Relaxed structures from a DFT study of an adlayer of hfac on Ir(100)

They can include metastable forms and reference structures, such as a clean host or a free molecule. Learned potentials proposed many of the starting structures, and made any amorphous part.

A slab (C5F6HIr125O2), relaxed in rev-vdW-DF2 with the first 75 atoms held:
139
Lattice="13.643 0 0 0 13.643 0 0 0 27.5" pbc="T T F"
Ir 0 0 6
Ir 2.729 0 6
Ir 5.457 0 6
Ir 8.186 0 6
Ir 10.914 0 6
Ir 0 2.729 6
Ir 2.729 2.729 6
Ir 5.457 2.729 6
Ir 8.186 2.729 6
Ir 10.914 2.729 6
Ir 0 5.457 6
Ir 2.729 5.457 6
Ir 5.457 5.457 6
Ir 8.186 5.457 6
Ir 10.914 5.457 6
Ir 0 8.186 6
Ir 2.729 8.186 6
Ir 5.457 8.186 6
Ir 8.186 8.186 6
Ir 10.914 8.186 6
Ir 0 10.914 6
Ir 2.729 10.914 6
Ir 5.457 10.914 6
Ir 8.186 10.914 6
Ir 10.914 10.914 6
Ir 1.364 1.364 7.929
Ir 4.093 1.364 7.929
Ir 6.822 1.364 7.929
Ir 9.55 1.364 7.929
Ir 12.279 1.364 7.929
Ir 1.364 4.093 7.929
Ir 4.093 4.093 7.929
Ir 6.822 4.093 7.929
Ir 9.55 4.093 7.929
Ir 12.279 4.093 7.929
Ir 1.364 6.822 7.929
Ir 4.093 6.822 7.929
Ir 6.822 6.822 7.929
Ir 9.55 6.822 7.929
Ir 12.279 6.822 7.929
Ir 1.364 9.55 7.929
Ir 4.093 9.55 7.929
Ir 6.822 9.55 7.929
Ir 9.55 9.55 7.929
Ir 12.279 9.55 7.929
Ir 1.364 12.279 7.929
Ir 4.093 12.279 7.929
Ir 6.822 12.279 7.929
Ir 9.55 12.279 7.929
Ir 12.279 12.279 7.929
Ir 0 0 9.859
Ir 2.729 0 9.859
Ir 5.457 0 9.859
Ir 8.186 0 9.859
Ir 10.914 0 9.859
Ir 0 2.729 9.859
Ir 2.729 2.729 9.859
Ir 5.457 2.729 9.859
Ir 8.186 2.729 9.859
Ir 10.914 2.729 9.859
Ir 0 5.457 9.859
Ir 2.729 5.457 9.859
Ir 5.457 5.457 9.859
Ir 8.186 5.457 9.859
Ir 10.914 5.457 9.859
Ir 0 8.186 9.859
Ir 2.729 8.186 9.859
Ir 5.457 8.186 9.859
Ir 8.186 8.186 9.859
Ir 10.914 8.186 9.859
Ir 0 10.914 9.859
Ir 2.729 10.914 9.859
Ir 5.457 10.914 9.859
Ir 8.186 10.914 9.859
Ir 10.914 10.914 9.859
Ir 1.359 1.365 11.8
Ir 4.092 1.361 11.815
Ir 6.822 1.369 11.824
Ir 9.551 1.361 11.815
Ir 12.284 1.365 11.8
Ir 1.364 4.097 11.805
Ir 4.105 4.086 11.82
Ir 6.821 4.098 11.826
Ir 9.538 4.086 11.82
Ir 12.279 4.097 11.805
Ir 1.363 6.821 11.809
Ir 4.089 6.822 11.804
Ir 6.822 6.825 11.803
Ir 9.554 6.822 11.804
Ir 12.28 6.821 11.809
Ir 1.362 9.547 11.809
Ir 12.281 9.547 11.809
Ir 4.09 9.551 11.803
Ir 6.822 9.554 11.802
Ir 9.553 9.551 11.803
Ir 1.363 12.27 11.797
Ir 4.109 12.289 11.825
Ir 9.534 12.289 11.825
Ir 12.28 12.27 11.797
Ir 6.822 12.303 11.854
Ir 0 2.73 13.625
Ir 2.705 2.732 13.62
Ir 10.938 2.732 13.62
Ir 0 5.455 13.63
Ir 2.728 5.46 13.628
Ir 5.454 5.482 13.626
Ir 8.189 5.482 13.626
Ir 10.915 5.46 13.628
Ir 0 8.184 13.628
Ir 2.729 8.186 13.627
Ir 5.457 8.187 13.625
Ir 8.186 8.187 13.625
Ir 10.914 8.186 13.627
Ir 0 10.915 13.626
Ir 2.727 10.91 13.628
Ir 5.454 10.888 13.632
Ir 8.189 10.888 13.632
Ir 10.916 10.91 13.628
Ir 0 13.641 13.622
Ir 2.693 13.631 13.614
Ir 10.95 13.631 13.614
Ir 5.4 2.752 13.731
Ir 8.244 2.752 13.731
Ir 5.419 13.613 13.706
Ir 8.224 13.613 13.706
O 5.453 0.548 15.625
O 8.19 0.548 15.625
C 6.822 2.595 15.613
C 5.516 1.897 15.678
C 8.127 1.897 15.678
H 6.822 3.584 16.076
F 3.304 2.015 16.593
F 10.338 2.013 16.594
C 4.575 2.438 16.771
C 9.068 2.438 16.771
F 4.563 3.791 16.818
F 9.082 3.791 16.816
F 4.987 1.991 17.98
F 8.655 1.993 17.98

A slab (C5F6HIr125O2), relaxed in rev-vdW-DF2 with the first 75 atoms held:
139
Lattice="13.643 0 0 0 13.643 0 0 0 27.5" pbc="T T F"
Ir 0 0 6
Ir 2.729 0 6
Ir 5.457 0 6
Ir 8.186 0 6
Ir 10.914 0 6
Ir 0 2.729 6
Ir 2.729 2.729 6
Ir 5.457 2.729 6
Ir 8.186 2.729 6
Ir 10.914 2.729 6
Ir 0 5.457 6
Ir 2.729 5.457 6
Ir 5.457 5.457 6
Ir 8.186 5.457 6
Ir 10.914 5.457 6
Ir 0 8.186 6
Ir 2.729 8.186 6
Ir 5.457 8.186 6
Ir 8.186 8.186 6
Ir 10.914 8.186 6
Ir 0 10.914 6
Ir 2.729 10.914 6
Ir 5.457 10.914 6
Ir 8.186 10.914 6
Ir 10.914 10.914 6
Ir 1.364 1.364 7.929
Ir 4.093 1.364 7.929
Ir 6.822 1.364 7.929
Ir 9.55 1.364 7.929
Ir 12.279 1.364 7.929
Ir 1.364 4.093 7.929
Ir 4.093 4.093 7.929
Ir 6.822 4.093 7.929
Ir 9.55 4.093 7.929
Ir 12.279 4.093 7.929
Ir 1.364 6.822 7.929
Ir 4.093 6.822 7.929
Ir 6.822 6.822 7.929
Ir 9.55 6.822 7.929
Ir 12.279 6.822 7.929
Ir 1.364 9.55 7.929
Ir 4.093 9.55 7.929
Ir 6.822 9.55 7.929
Ir 9.55 9.55 7.929
Ir 12.279 9.55 7.929
Ir 1.364 12.279 7.929
Ir 4.093 12.279 7.929
Ir 6.822 12.279 7.929
Ir 9.55 12.279 7.929
Ir 12.279 12.279 7.929
Ir 0 0 9.859
Ir 2.729 0 9.859
Ir 5.457 0 9.859
Ir 8.186 0 9.859
Ir 10.914 0 9.859
Ir 0 2.729 9.859
Ir 2.729 2.729 9.859
Ir 5.457 2.729 9.859
Ir 8.186 2.729 9.859
Ir 10.914 2.729 9.859
Ir 0 5.457 9.859
Ir 2.729 5.457 9.859
Ir 5.457 5.457 9.859
Ir 8.186 5.457 9.859
Ir 10.914 5.457 9.859
Ir 0 8.186 9.859
Ir 2.729 8.186 9.859
Ir 5.457 8.186 9.859
Ir 8.186 8.186 9.859
Ir 10.914 8.186 9.859
Ir 0 10.914 9.859
Ir 2.729 10.914 9.859
Ir 5.457 10.914 9.859
Ir 8.186 10.914 9.859
Ir 10.914 10.914 9.859
Ir 1.356 1.367 11.804
Ir 4.075 1.381 11.805
Ir 6.835 1.359 11.804
Ir 9.554 1.363 11.826
Ir 12.277 1.363 11.807
Ir 1.371 4.092 11.811
Ir 4.105 4.081 11.833
Ir 6.813 4.086 11.806
Ir 9.547 4.081 11.81
Ir 12.278 4.098 11.801
Ir 1.366 6.821 11.81
Ir 4.09 6.818 11.807
Ir 6.817 6.821 11.805
Ir 9.56 6.824 11.797
Ir 12.279 6.823 11.81
Ir 1.365 9.546 11.808
Ir 6.82 9.537 11.815
Ir 12.276 9.547 11.806
Ir 4.108 9.56 11.829
Ir 9.538 9.56 11.822
Ir 1.354 12.274 11.799
Ir 4.086 12.272 11.802
Ir 6.824 12.271 11.807
Ir 9.532 12.294 11.829
Ir 12.28 12.276 11.805
Ir 2.698 -0.001 13.617
Ir 10.927 0.001 13.634
Ir 13.638 0.002 13.627
Ir 0.001 2.732 13.628
Ir 2.721 2.724 13.637
Ir 10.933 2.735 13.624
Ir 0.002 5.454 13.626
Ir 2.733 5.454 13.63
Ir 5.458 5.46 13.637
Ir 8.188 5.472 13.615
Ir 10.916 5.458 13.627
Ir 0 8.185 13.627
Ir 2.729 8.181 13.631
Ir 5.453 8.168 13.632
Ir 8.189 8.162 13.624
Ir 10.914 8.183 13.631
Ir -0.001 10.913 13.626
Ir 2.713 10.916 13.627
Ir 10.932 10.913 13.626
Ir 5.388 13.633 13.6
Ir 5.498 2.658 13.723
Ir 8.195 2.856 13.673
Ir 5.39 10.92 13.688
Ir 8.247 10.87 13.678
Ir 8.227 13.53 13.825
O 7.835 1.539 15.19
O 6.827 11.346 15.212
C 6.451 1.479 15.489
C 7.219 12.681 15.507
C 6.053 0.026 15.573
H 5.25 13.425 16.284
C 6.118 2.306 16.742
F 6.587 3.568 16.672
F 8.964 11.526 16.705
C 8.071 12.536 16.801
F 4.776 2.353 16.921
F 8.754 0.005 17.122
F 7.241 12.247 17.837
F 6.652 1.739 17.851

A slab (C5F6HIr125O2), relaxed in rev-vdW-DF2 with the first 75 atoms held:
139
Lattice="13.643 0 0 0 13.643 0 0 0 27.5" pbc="T T F"
Ir 0 0 6
Ir 2.729 0 6
Ir 5.457 0 6
Ir 8.186 0 6
Ir 10.914 0 6
Ir 0 2.729 6
Ir 2.729 2.729 6
Ir 5.457 2.729 6
Ir 8.186 2.729 6
Ir 10.914 2.729 6
Ir 0 5.457 6
Ir 2.729 5.457 6
Ir 5.457 5.457 6
Ir 8.186 5.457 6
Ir 10.914 5.457 6
Ir 0 8.186 6
Ir 2.729 8.186 6
Ir 5.457 8.186 6
Ir 8.186 8.186 6
Ir 10.914 8.186 6
Ir 0 10.914 6
Ir 2.729 10.914 6
Ir 5.457 10.914 6
Ir 8.186 10.914 6
Ir 10.914 10.914 6
Ir 1.364 1.364 7.929
Ir 4.093 1.364 7.929
Ir 6.822 1.364 7.929
Ir 9.55 1.364 7.929
Ir 12.279 1.364 7.929
Ir 1.364 4.093 7.929
Ir 4.093 4.093 7.929
Ir 6.822 4.093 7.929
Ir 9.55 4.093 7.929
Ir 12.279 4.093 7.929
Ir 1.364 6.822 7.929
Ir 4.093 6.822 7.929
Ir 6.822 6.822 7.929
Ir 9.55 6.822 7.929
Ir 12.279 6.822 7.929
Ir 1.364 9.55 7.929
Ir 4.093 9.55 7.929
Ir 6.822 9.55 7.929
Ir 9.55 9.55 7.929
Ir 12.279 9.55 7.929
Ir 1.364 12.279 7.929
Ir 4.093 12.279 7.929
Ir 6.822 12.279 7.929
Ir 9.55 12.279 7.929
Ir 12.279 12.279 7.929
Ir 0 0 9.859
Ir 2.729 0 9.859
Ir 5.457 0 9.859
Ir 8.186 0 9.859
Ir 10.914 0 9.859
Ir 0 2.729 9.859
Ir 2.729 2.729 9.859
Ir 5.457 2.729 9.859
Ir 8.186 2.729 9.859
Ir 10.914 2.729 9.859
Ir 0 5.457 9.859
Ir 2.729 5.457 9.859
Ir 5.457 5.457 9.859
Ir 8.186 5.457 9.859
Ir 10.914 5.457 9.859
Ir 0 8.186 9.859
Ir 2.729 8.186 9.859
Ir 5.457 8.186 9.859
Ir 8.186 8.186 9.859
Ir 10.914 8.186 9.859
Ir 0 10.914 9.859
Ir 2.729 10.914 9.859
Ir 5.457 10.914 9.859
Ir 8.186 10.914 9.859
Ir 10.914 10.914 9.859
Ir 1.362 1.361 11.807
Ir 4.088 1.364 11.805
Ir 6.831 1.367 11.797
Ir 9.551 1.366 11.81
Ir 12.28 1.363 11.81
Ir 1.379 4.103 11.829
Ir 4.092 4.08 11.815
Ir 6.809 4.103 11.822
Ir 9.548 4.09 11.806
Ir 12.28 4.089 11.808
Ir 1.358 6.816 11.802
Ir 4.096 6.814 11.807
Ir 6.803 6.837 11.829
Ir 9.552 6.819 11.805
Ir 12.268 6.817 11.799
Ir 4.106 9.544 11.804
Ir 6.825 9.548 11.826
Ir 9.549 9.549 11.807
Ir 1.347 9.567 11.805
Ir 12.27 9.553 11.804
Ir 1.376 12.267 11.833
Ir 4.085 12.273 11.806
Ir 6.818 12.267 11.81
Ir 9.55 12.284 11.801
Ir 12.285 12.278 11.811
Ir 2.729 0.003 13.637
Ir 5.46 0.015 13.614
Ir 8.188 0.001 13.627
Ir 0 2.724 13.631
Ir 2.724 2.711 13.632
Ir 5.461 2.705 13.624
Ir 8.185 2.726 13.631
Ir 10.915 2.727 13.627
Ir 8.203 5.456 13.626
Ir 10.914 5.455 13.626
Ir 13.627 5.459 13.627
Ir 2.659 8.176 13.601
Ir 8.199 8.187 13.634
Ir 10.91 8.188 13.628
Ir 13.613 8.185 13.616
Ir 8.204 10.92 13.624
Ir 10.916 10.918 13.629
Ir 13.635 10.911 13.637
Ir 0.004 13.64 13.63
Ir 10.916 13.64 13.626
Ir 5.518 5.413 13.677
Ir 2.661 5.463 13.688
Ir 2.77 10.844 13.722
Ir 5.466 11.042 13.672
Ir 5.499 8.072 13.826
O 4.098 5.889 15.211
O 5.107 9.724 15.19
C 4.49 7.224 15.507
C 3.724 9.665 15.488
C 3.325 8.213 15.574
H 2.524 7.969 16.289
F 6.237 6.071 16.705
C 3.39 10.494 16.741
F 3.851 11.759 16.664
C 5.341 7.078 16.802
F 2.049 10.534 16.924
F 6.019 8.192 17.126
F 4.51 6.784 17.836
F 3.932 9.935 17.849

A slab (C10F12H2Ir125O4), relaxed in rev-vdW-DF2 with the first 75 atoms held:
153
Lattice="13.643 0 0 0 13.643 0 0 0 27.5" pbc="T T F"
Ir 0 0 6
Ir 2.729 0 6
Ir 5.457 0 6
Ir 8.186 0 6
Ir 10.914 0 6
Ir 0 2.729 6
Ir 2.729 2.729 6
Ir 5.457 2.729 6
Ir 8.186 2.729 6
Ir 10.914 2.729 6
Ir 0 5.457 6
Ir 2.729 5.457 6
Ir 5.457 5.457 6
Ir 8.186 5.457 6
Ir 10.914 5.457 6
Ir 0 8.186 6
Ir 2.729 8.186 6
Ir 5.457 8.186 6
Ir 8.186 8.186 6
Ir 10.914 8.186 6
Ir 0 10.914 6
Ir 2.729 10.914 6
Ir 5.457 10.914 6
Ir 8.186 10.914 6
Ir 10.914 10.914 6
Ir 1.364 1.364 7.929
Ir 4.093 1.364 7.929
Ir 6.822 1.364 7.929
Ir 9.55 1.364 7.929
Ir 12.279 1.364 7.929
Ir 1.364 4.093 7.929
Ir 4.093 4.093 7.929
Ir 6.822 4.093 7.929
Ir 9.55 4.093 7.929
Ir 12.279 4.093 7.929
Ir 1.364 6.822 7.929
Ir 4.093 6.822 7.929
Ir 6.822 6.822 7.929
Ir 9.55 6.822 7.929
Ir 12.279 6.822 7.929
Ir 1.364 9.55 7.929
Ir 4.093 9.55 7.929
Ir 6.822 9.55 7.929
Ir 9.55 9.55 7.929
Ir 12.279 9.55 7.929
Ir 1.364 12.279 7.929
Ir 4.093 12.279 7.929
Ir 6.822 12.279 7.929
Ir 9.55 12.279 7.929
Ir 12.279 12.279 7.929
Ir 0 0 9.859
Ir 2.729 0 9.859
Ir 5.457 0 9.859
Ir 8.186 0 9.859
Ir 10.914 0 9.859
Ir 0 2.729 9.859
Ir 2.729 2.729 9.859
Ir 5.457 2.729 9.859
Ir 8.186 2.729 9.859
Ir 10.914 2.729 9.859
Ir 0 5.457 9.859
Ir 2.729 5.457 9.859
Ir 5.457 5.457 9.859
Ir 8.186 5.457 9.859
Ir 10.914 5.457 9.859
Ir 0 8.186 9.859
Ir 2.729 8.186 9.859
Ir 5.457 8.186 9.859
Ir 8.186 8.186 9.859
Ir 10.914 8.186 9.859
Ir 0 10.914 9.859
Ir 2.729 10.914 9.859
Ir 5.457 10.914 9.859
Ir 8.186 10.914 9.859
Ir 10.914 10.914 9.859
Ir 1.366 1.364 11.783
Ir 4.092 1.364 11.783
Ir 6.851 1.364 11.838
Ir 12.249 1.364 11.837
Ir 1.371 4.097 11.798
Ir 4.087 4.097 11.798
Ir 6.82 4.089 11.809
Ir 9.55 4.093 11.816
Ir 12.28 4.089 11.809
Ir 1.366 6.825 11.802
Ir 4.091 6.825 11.802
Ir 6.829 6.814 11.811
Ir 9.55 6.823 11.811
Ir 12.272 6.814 11.811
Ir 1.366 9.546 11.802
Ir 4.091 9.546 11.802
Ir 9.55 9.549 11.811
Ir 6.828 9.558 11.811
Ir 12.272 9.558 11.811
Ir 1.371 12.275 11.798
Ir 4.087 12.275 11.798
Ir 6.82 12.283 11.809
Ir 9.55 12.278 11.816
Ir 12.28 12.283 11.809
Ir 9.55 1.364 11.887
Ir 0.037 0.007 13.612
Ir 2.729 0.003 13.618
Ir 5.42 0.008 13.613
Ir 0.037 2.721 13.612
Ir 2.729 2.725 13.618
Ir 5.42 2.721 13.613
Ir 0.024 5.462 13.617
Ir 2.729 5.46 13.622
Ir 5.434 5.462 13.617
Ir 0.001 8.186 13.624
Ir 2.729 8.186 13.629
Ir 5.456 8.186 13.624
Ir 8.18 8.186 13.618
Ir 10.921 8.186 13.618
Ir 0.023 10.91 13.617
Ir 2.729 10.911 13.622
Ir 5.434 10.91 13.617
Ir 8.148 0 13.703
Ir 10.953 -0.001 13.703
Ir 8.148 2.729 13.703
Ir 10.953 2.729 13.703
Ir 8.128 5.486 13.726
Ir 10.973 5.485 13.728
Ir 8.128 10.886 13.727
Ir 10.973 10.886 13.727
O 8.179 3.295 15.625
O 10.924 3.292 15.625
C 9.554 5.335 15.618
C 9.551 11.036 15.618
O 8.178 13.078 15.625
O 10.924 13.078 15.625
C 8.247 4.644 15.681
C 10.859 4.64 15.682
C 8.244 11.73 15.682
C 10.857 11.729 15.682
H 9.556 6.326 16.076
H 9.55 10.045 16.074
F 6.032 4.775 16.588
F 13.076 4.767 16.584
F 6.029 11.601 16.587
F 13.073 11.598 16.586
C 7.304 5.193 16.77
C 11.805 5.187 16.768
F 7.298 6.546 16.81
F 11.814 6.541 16.808
F 7.292 9.828 16.809
F 11.807 9.827 16.81
C 7.3 11.182 16.769
C 11.801 11.181 16.769
F 7.71 4.749 17.98
F 11.401 4.744 17.979
F 7.706 11.624 17.98
F 11.396 11.624 17.98

A slab (C10F12H2Ir125O4), relaxed in rev-vdW-DF2 with the first 75 atoms held:
153
Lattice="13.643 0 0 0 13.643 0 0 0 27.5" pbc="T T F"
Ir 0 0 6
Ir 2.729 0 6
Ir 5.457 0 6
Ir 8.186 0 6
Ir 10.914 0 6
Ir 0 2.729 6
Ir 2.729 2.729 6
Ir 5.457 2.729 6
Ir 8.186 2.729 6
Ir 10.914 2.729 6
Ir 0 5.457 6
Ir 2.729 5.457 6
Ir 5.457 5.457 6
Ir 8.186 5.457 6
Ir 10.914 5.457 6
Ir 0 8.186 6
Ir 2.729 8.186 6
Ir 5.457 8.186 6
Ir 8.186 8.186 6
Ir 10.914 8.186 6
Ir 0 10.914 6
Ir 2.729 10.914 6
Ir 5.457 10.914 6
Ir 8.186 10.914 6
Ir 10.914 10.914 6
Ir 1.364 1.364 7.929
Ir 4.093 1.364 7.929
Ir 6.822 1.364 7.929
Ir 9.55 1.364 7.929
Ir 12.279 1.364 7.929
Ir 1.364 4.093 7.929
Ir 4.093 4.093 7.929
Ir 6.822 4.093 7.929
Ir 9.55 4.093 7.929
Ir 12.279 4.093 7.929
Ir 1.364 6.822 7.929
Ir 4.093 6.822 7.929
Ir 6.822 6.822 7.929
Ir 9.55 6.822 7.929
Ir 12.279 6.822 7.929
Ir 1.364 9.55 7.929
Ir 4.093 9.55 7.929
Ir 6.822 9.55 7.929
Ir 9.55 9.55 7.929
Ir 12.279 9.55 7.929
Ir 1.364 12.279 7.929
Ir 4.093 12.279 7.929
Ir 6.822 12.279 7.929
Ir 9.55 12.279 7.929
Ir 12.279 12.279 7.929
Ir 0 0 9.859
Ir 2.729 0 9.859
Ir 5.457 0 9.859
Ir 8.186 0 9.859
Ir 10.914 0 9.859
Ir 0 2.729 9.859
Ir 2.729 2.729 9.859
Ir 5.457 2.729 9.859
Ir 8.186 2.729 9.859
Ir 10.914 2.729 9.859
Ir 0 5.457 9.859
Ir 2.729 5.457 9.859
Ir 5.457 5.457 9.859
Ir 8.186 5.457 9.859
Ir 10.914 5.457 9.859
Ir 0 8.186 9.859
Ir 2.729 8.186 9.859
Ir 5.457 8.186 9.859
Ir 8.186 8.186 9.859
Ir 10.914 8.186 9.859
Ir 0 10.914 9.859
Ir 2.729 10.914 9.859
Ir 5.457 10.914 9.859
Ir 8.186 10.914 9.859
Ir 10.914 10.914 9.859
Ir 1.365 1.358 11.791
Ir 4.121 1.366 11.834
Ir 9.522 1.366 11.834
Ir 12.278 1.358 11.791
Ir 1.359 4.093 11.798
Ir 4.09 4.09 11.809
Ir 6.822 4.103 11.816
Ir 9.553 4.09 11.809
Ir 12.284 4.093 11.798
Ir 1.362 6.822 11.801
Ir 4.1 6.815 11.81
Ir 6.822 6.83 11.812
Ir 9.543 6.815 11.81
Ir 12.281 6.822 11.801
Ir 1.362 9.542 11.794
Ir 12.281 9.542 11.794
Ir 4.103 9.56 11.813
Ir 6.822 9.577 11.838
Ir 9.54 9.56 11.814
Ir 1.358 12.278 11.798
Ir 4.093 12.279 11.811
Ir 6.822 12.287 11.817
Ir 9.55 12.279 11.811
Ir 12.285 12.278 11.798
Ir 6.822 1.392 11.855
Ir 0 0.002 13.62
Ir 2.704 0 13.62
Ir 10.939 0 13.62
Ir 0 2.724 13.621
Ir 2.693 2.72 13.613
Ir 10.95 2.719 13.613
Ir 0 5.457 13.621
Ir 2.705 5.462 13.617
Ir 10.938 5.462 13.617
Ir 0 8.184 13.625
Ir 2.726 8.184 13.623
Ir 5.45 8.185 13.623
Ir 8.193 8.185 13.623
Ir 10.917 8.184 13.624
Ir 0 10.91 13.62
Ir 2.694 10.901 13.61
Ir 10.949 10.901 13.61
Ir 5.421 2.731 13.691
Ir 8.223 2.731 13.691
Ir 5.399 5.486 13.726
Ir 8.244 5.486 13.726
Ir 5.418 10.878 13.698
Ir 8.226 10.878 13.698
Ir 5.399 13.639 13.739
Ir 8.244 13.639 13.739
O 5.466 3.291 15.617
O 8.179 3.291 15.617
C 6.822 5.34 15.619
O 5.476 11.421 15.62
O 8.167 11.421 15.62
C 6.821 13.484 15.624
C 5.52 4.641 15.676
C 8.124 4.641 15.676
C 5.52 12.771 15.683
C 8.122 12.772 15.683
H 6.821 0.831 16.091
H 6.822 6.331 16.079
F 3.302 4.742 16.576
F 10.343 4.745 16.574
F 3.302 12.818 16.581
F 10.34 12.818 16.582
F 4.513 0.975 16.848
F 9.128 0.975 16.849
C 4.57 5.171 16.766
C 9.075 5.172 16.765
F 4.552 6.522 16.821
F 9.091 6.523 16.821
C 4.561 13.275 16.779
C 9.081 13.275 16.78
F 4.975 4.715 17.973
F 8.671 4.715 17.973
F 4.976 12.81 17.981
F 8.665 12.81 17.981

A slab (C10F12H2Ir125O4), relaxed in rev-vdW-DF2 with the first 75 atoms held:
153
Lattice="13.643 0 0 0 13.643 0 0 0 27.5" pbc="T T F"
Ir 0 0 6
Ir 2.729 0 6
Ir 5.457 0 6
Ir 8.186 0 6
Ir 10.914 0 6
Ir 0 2.729 6
Ir 2.729 2.729 6
Ir 5.457 2.729 6
Ir 8.186 2.729 6
Ir 10.914 2.729 6
Ir 0 5.457 6
Ir 2.729 5.457 6
Ir 5.457 5.457 6
Ir 8.186 5.457 6
Ir 10.914 5.457 6
Ir 0 8.186 6
Ir 2.729 8.186 6
Ir 5.457 8.186 6
Ir 8.186 8.186 6
Ir 10.914 8.186 6
Ir 0 10.914 6
Ir 2.729 10.914 6
Ir 5.457 10.914 6
Ir 8.186 10.914 6
Ir 10.914 10.914 6
Ir 1.364 1.364 7.929
Ir 4.093 1.364 7.929
Ir 6.822 1.364 7.929
Ir 9.55 1.364 7.929
Ir 12.279 1.364 7.929
Ir 1.364 4.093 7.929
Ir 4.093 4.093 7.929
Ir 6.822 4.093 7.929
Ir 9.55 4.093 7.929
Ir 12.279 4.093 7.929
Ir 1.364 6.822 7.929
Ir 4.093 6.822 7.929
Ir 6.822 6.822 7.929
Ir 9.55 6.822 7.929
Ir 12.279 6.822 7.929
Ir 1.364 9.55 7.929
Ir 4.093 9.55 7.929
Ir 6.822 9.55 7.929
Ir 9.55 9.55 7.929
Ir 12.279 9.55 7.929
Ir 1.364 12.279 7.929
Ir 4.093 12.279 7.929
Ir 6.822 12.279 7.929
Ir 9.55 12.279 7.929
Ir 12.279 12.279 7.929
Ir 0 0 9.859
Ir 2.729 0 9.859
Ir 5.457 0 9.859
Ir 8.186 0 9.859
Ir 10.914 0 9.859
Ir 0 2.729 9.859
Ir 2.729 2.729 9.859
Ir 5.457 2.729 9.859
Ir 8.186 2.729 9.859
Ir 10.914 2.729 9.859
Ir 0 5.457 9.859
Ir 2.729 5.457 9.859
Ir 5.457 5.457 9.859
Ir 8.186 5.457 9.859
Ir 10.914 5.457 9.859
Ir 0 8.186 9.859
Ir 2.729 8.186 9.859
Ir 5.457 8.186 9.859
Ir 8.186 8.186 9.859
Ir 10.914 8.186 9.859
Ir 0 10.914 9.859
Ir 2.729 10.914 9.859
Ir 5.457 10.914 9.859
Ir 8.186 10.914 9.859
Ir 10.914 10.914 9.859
Ir 1.359 1.361 11.789
Ir 4.102 1.361 11.799
Ir 6.825 1.368 11.819
Ir 9.551 1.36 11.811
Ir 12.281 1.365 11.793
Ir 1.368 4.096 11.807
Ir 4.095 4.103 11.832
Ir 6.82 4.095 11.816
Ir 9.536 4.082 11.812
Ir 12.286 4.108 11.812
Ir 1.358 6.821 11.82
Ir 4.064 6.822 11.845
Ir 6.816 6.824 11.793
Ir 9.551 6.822 11.795
Ir 12.274 6.822 11.822
Ir 1.365 9.547 11.811
Ir 4.08 9.534 11.817
Ir 12.288 9.535 11.817
Ir 6.82 9.558 11.794
Ir 9.553 9.556 11.796
Ir 1.363 12.275 11.786
Ir 4.119 12.29 11.811
Ir 6.825 12.305 11.85
Ir 9.535 12.289 11.822
Ir 12.276 12.27 11.79
Ir 2.718 2.695 13.606
Ir 10.936 2.732 13.616
Ir 13.642 2.707 13.614
Ir 5.48 5.479 13.629
Ir 8.187 5.482 13.621
Ir 10.889 5.457 13.622
Ir 5.484 8.189 13.627
Ir 8.184 8.186 13.619
Ir 10.89 8.189 13.623
Ir 2.739 10.946 13.611
Ir 5.459 10.888 13.629
Ir 8.19 10.888 13.629
Ir 10.913 10.91 13.625
Ir 13.64 10.938 13.616
Ir 0 13.641 13.616
Ir 2.697 13.633 13.606
Ir 10.954 13.631 13.613
Ir 5.405 2.751 13.727
Ir 8.244 2.75 13.727
Ir 2.757 5.42 13.705
Ir 13.616 5.399 13.725
Ir 2.757 8.221 13.701
Ir 13.621 8.242 13.728
Ir 5.423 13.613 13.702
Ir 8.226 13.614 13.701
O 5.462 0.549 15.619
O 8.204 0.546 15.622
C 6.837 2.592 15.614
O 2.168 5.444 15.621
C 0.132 6.829 15.611
O 2.184 8.188 15.622
C 5.529 1.899 15.674
C 8.141 1.894 15.676
C 0.819 5.517 15.673
C 0.835 8.129 15.678
H 6.836 3.581 16.077
H 12.786 6.833 16.072
F 3.317 2.027 16.579
F 10.365 2.026 16.561
F 0.653 3.299 16.569
F 0.72 10.345 16.581
C 4.588 2.443 16.765
C 9.093 2.439 16.758
F 4.586 3.794 16.813
F 9.098 3.792 16.806
C 0.264 4.578 16.762
F 12.554 4.598 16.816
C 0.296 9.076 16.767
F 12.587 9.088 16.814
F 4.992 1.989 17.974
F 8.703 1.987 17.97
F 0.728 4.968 17.97
F 0.744 8.669 17.976
